DFT results

compound; case; method; remark; initial-state O 1s binding energy relative to the average for oxygen in the defect-free film [eV]; initial-state chemical shift of the O 1s XPS binding energy from the same atom's defect-free value [eV]
amorphous In-Ga-Zn oxide (In:Ga:Zn = 2:1:2); "O atom (bonded to 2 In and 1 Zn; 3.43 Å from the defect) at interstitial H (charge -1; as a hydroxyl; nearest metals In at 2.6 Å, In at 2.6 Å, Zn at 2.7 Å, Zn at 2.8 Å and Zn at 3.0 Å)"; r2SCAN meta-GGA; "not checked against measurements; a learned potential made the glass; it may ionize in a larger cell; metals trap two of the electrons, and in HSE06 such forms are almost never as stable as charge +1; includes a lasting rearrangement of the glass; without the cell's charged background, about 0.2 eV higher per unit of positive charge; with the core hole its sign may differ"; -0.27; 0.11